Calculated properties

NaAuC₂N₂ in R3̄, #148 / GGA-PBE / atomic volume: 18.5 A^3/atom
RuCo₃NiSi₁₀ in Imm2, #44, (001) in-plane biaxial strain of +2% / GGA-PBEsol / DOS near EF (about ±0.4 eV): 0.374 states/eV per atom / total energy per atom referenced to zero strain: 8.027 meV per atom / half-trace of the in-plane stress tensor (compression negative): 4.510 GPa